Calculated properties

formula; system; functional; remark; Co 2p3/2 core-level binding energy (CLBE, Fermi-level reference, aligned to one measured peak) [eV]
clean Co(0001) surface; "surface Co atom (bonded to H and 9 Co, and to Si of the adsorbate; 0.1 Å above the adsorbate-free surface's top heavy atom; one of 3 alike) beside reacted SiH3(NiPr2) (split into C6H15NSi (on Co) and 2 × H (on Co)), coverage 1.19 × 10¹⁴ cm⁻²"; PBEsol ΔSCF on r2SCAN+rVV10 geometries; "its lab check passed, but had no case like this; its calibration, in a metal, may not carry over; other products may be lower; about the mean of a spin-split line"; 778.32
bare CoSi2(111) slab whose topmost trilayer is Si–Co–Si; "surface Co atom (bonded to 7 Si, and to C of the adsorbate; 0.4 Å below the adsorbate-free surface's top heavy atom) beside reacted acetic acid (split into C2H3O (on Co and Si) and OH (on Si)), coverage 0.91 × 10¹⁴ cm⁻²"; PBEsol ΔSCF on r2SCAN+rVV10 geometries; "its lab check passed, but had no case like this; its calibration, in a metal, may not carry over; other products may be lower"; 778.96